First-principles data

Crystal & Space group & Case & Functional & Remark & Result \\
\hline
Al$_{3}$Au$_{2}$Hf$_{2}$IrZr & Amm2, no. 38 & Ti-on-Zr substitution, site fraction 1/4 & PET-OMat-S (machine-learned potential) & - & substitution energy 0.6 eV \\
Si$_{4}$Sr$_{5}$ & C2/m, no. 12 & - & r²SCAN+D3(BJ)-ATM & - & theoretical bandgap 0.0 eV \\
Ag$_{2}$CuS$_{4}$Sn & I$\bar{4}$, no. 82 & Bi-on-Sn substitution, site fraction 1/4 & r²SCAN+D3(BJ)-ATM & - & density of states within about 0.4 eV of the Fermi energy 0.537 states/eV per atom \\
Hf3Ti2NbO10 & Cm & - & HSE06 hybrid DFT & - & density of states within about 0.4 eV of the Fermi energy 0.060 states/eV per atom; spin polarization near the Fermi level 20.24 %; maximum local spin moment 1.054 μ_B \\
C$_{4}$CuN$_{6}$ & P4$_{2}$/mnm, no. 136 & - & PBEsol+SOC & - & magnetic moment per atom 0.1 Bohr magnetons per atom \\
BrCl$_{3}$Ta & C2/m, no. 12 & - & MACE-MPA-0+D3(BJ) (machine-learned potential) & - & V/N 26 Å3/atom \\
AsS$_{2}$ & - & neutral S monovacancy (next to 2 As) in a sheet, simulation box of 30 atoms & vdW-DF-C09 & doubtful & CBM depth below vacuum 3.8 eV \\
GeSe$_{4}$Sn & C2/c, no. 15 & - & DFT-LDA & doubtful: the gap is so narrow that the bands may be crossed or inverted & theoretical lowest direct band-gap energy E$_{dir}$ 0.250 eV \\